Calculated properties

Crystal & Space group & System & Functional & Result \\
\hline
Pt$_{3}$Au$_{2}$ & C2/m, no. 12 & - & GGA-PBEsol & a-axis lattice constant 4.848 Å; unit cell dimension b 2.798 Å; c lattice constant 11.72 Å; ρ$_{calc}$ 20.66 g cm⁻³; average nearest-neighbor distance 2.788 Å; average distance from Au to its 12 nearest neighbors 2.819 Å \\
MnAl6 & Cmcm & Au substituting for Mn, 1 in 4 & r²SCAN & a-axis lattice constant 7.436 Å; unit cell dimension b 6.500 Å; c lattice constant 8.868 Å; average of the 10 shortest interatomic distances from the doping site 2.680 Å; relative change in volume per atom 2.457 % \\
V$_{12}$Al$_{3}$Sn & Pmmm, no. 47 & - & r²SCAN & a-axis lattice constant 4.855 Å; unit cell dimension b 4.864 Å; c lattice constant 9.497 Å \\
Ta$_{2}$NbSbO$_{10}$ & Cm, no. 8 & N dopant on an O site (site 2 of 8), 10% N & r²SCAN & a-axis lattice constant 7.695 Å; unit cell dimension b 7.661 Å; c lattice constant 6.984 Å; average of the 2 shortest interatomic distances from the doping site 2.002 Å; relative change in volume per atom -1.104 % \\